First-principles data

Task: estimate the DFT (r2SCAN) result for orthorhombic Ba2CuSn3 (Fmmm, orthorhombic).
Answer: nearest-neighbour Cu–Sn distance 2.56 Å and nearest-neighbour Ba–Sn distance 3.69 Å

Q: What does DFT (r2SCAN) give for La4Al5Br2 (Cmmm)?
A: The nearest-neighbour spacing d(Al–Al) is 2.56 Å, the nearest-neighbour La–Br distance is 3.16 Å and the nearest-neighbour La–Al distance is 3.21 Å.